Formula  Space group  expt.  Functional  Result
Mo₂CrAgO₈  P3̄m1, trigonal  -  r2SCAN+U  m*_DOS (electrons) 3.4 m_e; conduction band effective density of states Nc at 300 K 1.5e+20 per cm³; energy offset of the next same-spin conduction band 0.00 eV; mh 4.6 m_e; DOS effective mass m*_DOS (holes) 5.6 m_e; hole effective density of states (Nv) at 300 K 3.3e+20 per cm³
RbK2VSe4  I-42m  -  r2SCAN+rVV10  m*_DOS (electrons) 1.5 m_e; conduction band effective density of states Nc at 300 K 4.6e+19 per cm³; energy distance from the lowest conduction band to the next 0.00 eV; mh 1.2 m_e; DOS effective mass m*_DOS (holes) 1.2 m_e; hole effective density of states (Nv) at 300 K 3.4e+19 per cm³
Fe₃CaF₉  P2₁/m, monoclinic  -  r2SCAN+U  m*_DOS (electrons) 31 m_e; conduction band effective density of states Nc at 300 K 4.4e+21 per cm³; energy offset of the next same-spin conduction band 0.06 eV; DOS effective mass m*_DOS (holes) 23 m_e; hole effective density of states (Nv) at 300 K 2.8e+21 per cm³; VB1–VB2 splitting in the spin channel of the VBM 0.00 eV
MoCr₂O₆  P4₂/mnm, tetragonal  -  r2SCAN+U  m*_DOS (electrons) 1.3 m_e; conduction band effective density of states Nc at 300 K 3.7e+19 per cm³; energy offset of the next same-spin conduction band 0.32 eV; mh 5.3 m_e; DOS effective mass m*_DOS (holes) 13 m_e; hole effective density of states (Nv) at 300 K 1.1e+21 per cm³
C₁₈H₃₂Cl₂N₁₂O₄Zn  P1̄, triclinic  -  r2SCAN+rVV10  m*_DOS (electrons) 2.5 m_e; conduction band effective density of states Nc at 300 K 9.6e+19 per cm³; energy distance from the lowest conduction band to the next 0.24 eV; mh 14 m_e; DOS effective mass m*_DOS (holes) 9.8 m_e; hole effective density of states (Nv) at 300 K 7.7e+20 per cm³
AlRb₃F₆  C2/m, monoclinic  -  r²SCAN  m*_DOS (electrons) 0.50 m_e; conduction band effective density of states Nc at 300 K 9e+18 per cm³; energy distance from the lowest conduction band to the next 2.24 eV; mh 25 m_e; DOS effective mass m*_DOS (holes) 15 m_e; hole effective density of states (Nv) at 300 K 1.5e+21 per cm³
Rb₂ZnN₁₂  Pca2₁, orthorhombic  -  r²SCAN  m*_DOS (electrons) 7.9 m_e; conduction band effective density of states Nc at 300 K 5.6e+20 per cm³; energy distance from the lowest conduction band to the next 0.00 eV; mh 25 m_e; DOS effective mass m*_DOS (holes) 14 m_e; hole effective density of states (Nv) at 300 K 1.3e+21 per cm³
NH₄B₃H₈  Cmcm, orthorhombic  -  r2SCAN+rVV10  m*_DOS (electrons) 1.5 m_e; conduction band effective density of states Nc at 300 K 4.8e+19 per cm³; energy distance from the lowest conduction band to the next 0.00 eV; mh 2.3 m_e; DOS effective mass m*_DOS (holes) 4.4 m_e; hole effective density of states (Nv) at 300 K 2.3e+20 per cm³
ScYBa₂O₅  Cmc2₁, orthorhombic  -  r²SCAN  m*_DOS (electrons) 0.82 m_e; conduction band effective density of states Nc at 300 K 1.9e+19 per cm³; energy distance from the lowest conduction band to the next 0.62 eV; mh 6.3 m_e; DOS effective mass m*_DOS (holes) 5.9 m_e; hole effective density of states (Nv) at 300 K 3.6e+20 per cm³
MgFeAlO4  P4122  -  r2SCAN+U  m*_DOS (electrons) 19 m_e; conduction band effective density of states Nc at 300 K 2.1e+21 per cm³; energy offset of the next same-spin conduction band 0.00 eV; mh 2.4 m_e; DOS effective mass m*_DOS (holes) 6.3 m_e; hole effective density of states (Nv) at 300 K 3.9e+20 per cm³
C₃₈H₃₀Ge₂O₂Pt  P1̄, triclinic  -  r2SCAN+rVV10  m*_DOS (electrons) 9.2 m_e; conduction band effective density of states Nc at 300 K 7e+20 per cm³; energy distance from the lowest conduction band to the next 1.49 eV; mh 9.7 m_e; DOS effective mass m*_DOS (holes) 5.7 m_e; hole effective density of states (Nv) at 300 K 3.4e+20 per cm³
VAl₂Ac₃O₉  P3̄m1, trigonal  -  r2SCAN+U  m*_DOS (electrons) 6.8 m_e; conduction band effective density of states Nc at 300 K 4.5e+20 per cm³; energy offset of the next same-spin conduction band 1.11 eV; mh 7.4 m_e; DOS effective mass m*_DOS (holes) 7.4 m_e; hole effective density of states (Nv) at 300 K 5e+20 per cm³
Mo₂GaInO₈  P3̄m1, trigonal  -  r2SCAN+U  m*_DOS (electrons) 9.1 m_e; conduction band effective density of states Nc at 300 K 6.9e+20 per cm³; energy distance from the lowest conduction band to the next 0.00 eV; mh 4.9 m_e; DOS effective mass m*_DOS (holes) 12 m_e; hole effective density of states (Nv) at 300 K 1e+21 per cm³
MoBaF₆  P1̄, triclinic  -  r2SCAN+U  m*_DOS (electrons) 5.7 m_e; conduction band effective density of states Nc at 300 K 3.5e+20 per cm³; energy offset of the next same-spin conduction band 3.25 eV; spin splitting between the conduction band edges 1.07 eV; mh 23 m_e; DOS effective mass m*_DOS (holes) 17 m_e
Fe₄Ca₃P₄  I4̄3m, cubic  -  r²SCAN  m*_DOS (electrons) 2.6 m_e; conduction band effective density of states Nc at 300 K 1e+20 per cm³; energy offset of the next same-spin conduction band 0.10 eV; mh 7.6 m_e; DOS effective mass m*_DOS (holes) 15 m_e; hole effective density of states (Nv) at 300 K 1.5e+21 per cm³
wurtzite ZnSe  P6₃mc, hexagonal  ZnSe (zincblende, F-43m): hole mass 0.6 m_e (300 K)  r²SCAN  m*_DOS (electrons) 0.13 m_e; conduction band effective density of states Nc at 300 K 1.2e+18 per cm³; energy distance from the lowest conduction band to the next 0.85 eV; mh 0.96 m_e; DOS effective mass m*_DOS (holes) 1.5 m_e; hole effective density of states (Nv) at 300 K 4.7e+19 per cm³
Ga₂CaSiN₄  I4̄2m, tetragonal  -  r²SCAN  m*_DOS (electrons) 0.24 m_e; conduction band effective density of states Nc at 300 K 3e+18 per cm³; energy distance from the lowest conduction band to the next 1.25 eV; mh 1.1 m_e; DOS effective mass m*_DOS (holes) 1.7 m_e; hole effective density of states (Nv) at 300 K 5.7e+19 per cm³
AlK₂P₂S₇  C2/m, monoclinic  -  r2SCAN+rVV10  m*_DOS (electrons) 2.4 m_e; conduction band effective density of states Nc at 300 K 9.6e+19 per cm³; energy distance from the lowest conduction band to the next 0.50 eV; mh 1.4 m_e; DOS effective mass m*_DOS (holes) 2.9 m_e; hole effective density of states (Nv) at 300 K 1.3e+20 per cm³
LiPb2BiSe4  P2/m  -  r2SCAN+rVV10  m*_DOS (electrons) 0.14 m_e; conduction band effective density of states Nc at 300 K 1.4e+18 per cm³; energy distance from the lowest conduction band to the next 0.54 eV; mh 0.58 m_e; DOS effective mass m*_DOS (holes) 1.3 m_e; hole effective density of states (Nv) at 300 K 3.9e+19 per cm³
MnNaRb₃Cl₆  R3̄m, rhombohedral  -  r2SCAN+U+rVV10  m*_DOS (electrons) 0.46 m_e; conduction band effective density of states Nc at 300 K 7.9e+18 per cm³; energy offset of the next same-spin conduction band 0.47 eV; mh 2.4 m_e; DOS effective mass m*_DOS (holes) 7.0 m_e; hole effective density of states (Nv) at 300 K 4.6e+20 per cm³
BeLuNaSe₃  Cmcm, orthorhombic  -  r²SCAN  m*_DOS (electrons) 0.62 m_e; conduction band effective density of states Nc at 300 K 1.2e+19 per cm³; energy distance from the lowest conduction band to the next 0.37 eV; mh 0.64 m_e; DOS effective mass m*_DOS (holes) 2.6 m_e; hole effective density of states (Nv) at 300 K 1e+20 per cm³
Rb2LiPO4  Cmc21  -  r²SCAN  m*_DOS (electrons) 0.47 m_e; conduction band effective density of states Nc at 300 K 8e+18 per cm³; energy distance from the lowest conduction band to the next 1.95 eV; mh 5.7 m_e; DOS effective mass m*_DOS (holes) 8.2 m_e; hole effective density of states (Nv) at 300 K 5.9e+20 per cm³
MnMgNaBr₅  C2/c, monoclinic  -  r2SCAN+U+rVV10  m*_DOS (electrons) 0.39 m_e; conduction band effective density of states Nc at 300 K 6.1e+18 per cm³; energy offset of the next same-spin conduction band 0.23 eV; mh 4.2 m_e; DOS effective mass m*_DOS (holes) 8.1 m_e; hole effective density of states (Nv) at 300 K 5.8e+20 per cm³
Tm4Si2O7S3  I41/amd  -  r²SCAN  m*_DOS (electrons) 1.3 m_e; conduction band effective density of states Nc at 300 K 3.8e+19 per cm³; energy distance from the lowest conduction band to the next 0.22 eV; mh 1.5 m_e; DOS effective mass m*_DOS (holes) 1.2 m_e; hole effective density of states (Nv) at 300 K 3.5e+19 per cm³
Ba₃GeN  C2/m, monoclinic  -  r2SCAN+rVV10  m*_DOS (electrons) 1.1 m_e; conduction band effective density of states Nc at 300 K 2.9e+19 per cm³; energy distance from the lowest conduction band to the next 0.48 eV; mh 0.51 m_e; DOS effective mass m*_DOS (holes) 1.1 m_e; hole effective density of states (Nv) at 300 K 3.1e+19 per cm³
WNa₂S₄  I4̄2m, tetragonal  -  r2SCAN+rVV10  m*_DOS (electrons) 0.77 m_e; conduction band effective density of states Nc at 300 K 1.7e+19 per cm³; energy distance from the lowest conduction band to the next 0.27 eV; mh 1.1 m_e; DOS effective mass m*_DOS (holes) 1.7 m_e; hole effective density of states (Nv) at 300 K 5.4e+19 per cm³
NaCm(SO₄)₂  P1̄, triclinic  -  r²SCAN  m*_DOS (electrons) 43 m_e; conduction band effective density of states Nc at 300 K 7.1e+21 per cm³; energy offset of the next same-spin conduction band 0.02 eV; mh 10 m_e; DOS effective mass m*_DOS (holes) 13 m_e; hole effective density of states (Nv) at 300 K 1.1e+21 per cm³
Pu₂LaRb₃S₆  C2/m, monoclinic  -  r2SCAN+rVV10  m*_DOS (electrons) 7.4 m_e; conduction band effective density of states Nc at 300 K 5e+20 per cm³; energy offset of the next same-spin conduction band 0.02 eV; spin splitting between the conduction band edges 0.77 eV; mh 11 m_e; DOS effective mass m*_DOS (holes) 4.7 m_e
CeLa₂Cs₃Se₆  C2/m, monoclinic  -  r2SCAN+rVV10  m*_DOS (electrons) 1.3 m_e; conduction band effective density of states Nc at 300 K 3.8e+19 per cm³; energy offset of the next same-spin conduction band 0.05 eV; spin splitting between the conduction band edges 0.04 eV; DOS effective mass m*_DOS (holes) 19 m_e; hole effective density of states (Nv) at 300 K 2e+21 per cm³
C2H5N11O2  P-1  -  r2SCAN+rVV10  m*_DOS (electrons) 13 m_e; conduction band effective density of states Nc at 300 K 1.2e+21 per cm³; energy distance from the lowest conduction band to the next 0.06 eV; mh 41 m_e; DOS effective mass m*_DOS (holes) 19 m_e; hole effective density of states (Nv) at 300 K 2e+21 per cm³
SnAg₂F₇  C2/c, monoclinic  -  r²SCAN  m*_DOS (electrons) 6.1 m_e; conduction band effective density of states Nc at 300 K 3.8e+20 per cm³; energy offset of the next same-spin conduction band 0.00 eV; spin splitting between the conduction band edges 2.11 eV; mh 4.0 m_e; DOS effective mass m*_DOS (holes) 6.6 m_e
Cu₃LaSe₃  R3̄, rhombohedral  -  r²SCAN  m*_DOS (electrons) 2.1 m_e; conduction band effective density of states Nc at 300 K 7.6e+19 per cm³; energy distance from the lowest conduction band to the next 0.21 eV; mh 0.70 m_e; DOS effective mass m*_DOS (holes) 1.3 m_e; hole effective density of states (Nv) at 300 K 3.8e+19 per cm³